1. Hf2MgPd9 (No. 123), neutral V_Pd (site 2 of 4), 24-atom cell, from the pure elements: HSE (remark: doubtful: it includes the strain energy of another functional's geometry) formation energy E_f 2.2 eV
2. CrF8Mn2Sr (No. 65): HSE (remark: not the ground state) theoretical E_g 2.8 eV
3. ordered VSnS2.5Se1.5 (No. 6), Pb_Sn (next to 3 S and 3 Se), 1 in 4: HSE06+D3(BJ) (remark: doubtful: the cells may differ in a second way, such as a distortion that only some of them made, so their differences needn't come from the stated change) net spin magnetisation per cell 3.841 Bohr magnetons, maximum local spin moment 1.469 Bohr magnetons
4. Cl2PtTe (No. 2), isolated sheet, 2 layers: r2SCAN+rVV10 electron effective mass 0.85 mₑ
5. GeTe4Zn2 (No. 121), neutral Te_Zn, 35-atom cell: r²SCAN avg. 1NN radial relaxation around the defect (+ outward, − inward) 0.380 Å, maximum host-atom displacement 0.405 Å
6. AuErPb (No. 216), Al_Pb, 1 in 8: GGA-PBEsol (remark: doubtful) density of states within about 0.4 eV of the Fermi energy 2.034 states/eV per atom
7. C3Hf6N4Zr (No. 12), neutral C_i, 42-atom cell, from the pure elements: GGA-PBEsol formation energy E_f 4.6 eV
8. Co2Fe2Mo (No. 2): GGA-PBEsol density of states within about 0.4 eV of the Fermi energy 1.086 states/eV per atom, spin polarisation near the Fermi level -36.86 %, G_VRH 84.56 GPa, Hill-averaged Young's modulus 226.5 GPa, maximum local spin moment 2.271 Bohr magnetons, Poisson's ratio ν_H in the Hill approximation 0.339
9. MoAg3S4 (Fmm2): GGA-PBEsol atomic volume 22 Å³ per atom
10. As2Rh2Sr (No. 14), (0 0 1)-oriented surface, 8.4 Å film: r²SCAN vacuum work function 4.0 eV
11. AlO6Y3 (No. 148), neutral V_Al (site 1 of 2), 40-atom cell, from the pure elements: r2SCAN+D3(BJ)-ATM formation energy E_f 13.8 eV
12. Al2GaN3 (No. 119), (1 0 0)-oriented surface, 6.3 Å film: TM (remark: doubtful: it includes the strain energy of another functional's geometry) surface formation energy 2.4 J/m2
13. MgPdRhSc (No. 216): GGA-PBEsol theoretical E_g 0.0 eV
14. Cu2HgSnS3Te (Cm), P substituting for S (site 2 of 2), 1 in 12: r²SCAN ΔE_sub 0.9 eV
15. Co2Ge2NiPd (No. 156), (11-20)-oriented surface, 6.0 Å film: HISS (remark: doubtful: it includes the strain energy of another functional's geometry) surface formation energy 1.0 J/m2
16. ordered AlP0.4As0.4Sb0.2 (No. 160), (11-20)-oriented surface, 4.0 Å film: r²SCAN surface formation energy 0.6 J/m2
17. BaPdGe (P213), (001) surface, 13.5 Å film: rev-vdW-DF2 (remark: doubtful: it includes the strain energy of another functional's geometry) surface formation energy 1.0 J/m2
18. AgFeSc2 (No. 123): r²SCAN density of states within about 0.4 eV of the Fermi energy 0.474 states/eV per atom
19. ordered InSe0.5S0.5 (No. 31), isolated sheet, 2 layers: rVV10 cleavage energy 0.3 J/m2
20. Ag3PSe4 (No. 31), Nb_Ag (site 2 of 2), 1 in 12: PET-MAD-S 1.6 (machine-learned potential) ΔE_sub 0.2 eV
21. AgCa2Pd2 (No. 71), (1 0 0)-oriented surface, 4.5 Å film: HSE theoretical E_g 0.0 eV
22. ordered Zr0.8Ti0.2In (No. 123), (1 1 0)-oriented surface, 8.7 Å film: r²SCAN surface formation energy 1.3 J/m2
23. MnIn2HfO6 (R3), neutral In vacancy (site 2 of 2), 40-atom cell: PBEsol+DMFT long-time d-shell moment in the paramagnet (maximum over sites) 4.845 Bohr magnetons, highest instantaneous on-site magnetic moment of the d electrons 4.860 Bohr magnetons
24. Hf3Si2 (No. 127), Nb_Hf (6-fold site), 8.33% Nb: r2SCAN+SOC density of states within about 0.4 eV of the Fermi energy 0.588 states/eV per atom
25. TiNbW2N4 (Amm2), C substituting for N (next to 2 Nb, 1 Ti and 3 W), 1 in 12: r²SCAN ΔE_sub 0.3 eV
26. Ca2Cu2Ga (C2/c), (010) surface, 8.3 Å film: r²SCAN density of states within about 0.2 eV of the Fermi energy 0.586 states/eV per atom
27. BeCdSeTe (P3m1): GGA-PBEsol (remark: doubtful) average high-frequency dielectric constant 7.471, static refractive index n(0) averaged over directions 2.733
28. IrNi2Ru4 (No. 156): GGA-PBEsol bulk modulus B 314 GPa
29. InNi4Zr (No. 216), Pd_Ni, 1 in 16: SOGGA ΔE_sub -0.1 eV
30. Au2SbSn2 (No. 36), (0 1 0)-oriented surface, 18.8 Å film: r²SCAN ⟨d_NN⟩ 2.744 Å, z_max − z_min of the slab's atomic positions 17.93 Å, minimum nearest-neighbour distance 2.684 Å
31. Bi4SbSc5 (No. 71), neutral Cu_i, 30-atom cell, from the pure elements: GGA-PBEsol formation energy E_f 0.3 eV
32. ZrSe2 (Fd-3m): r²SCAN G_VRH 25.48 GPa, Hill-averaged Young's modulus 62.77 GPa, stiffness matrix element C11 63.27 GPa, stiffness matrix element C12 26.87 GPa, stiffness matrix element C44 31.92 GPa, Poisson's ratio ν_H in the Hill approximation 0.232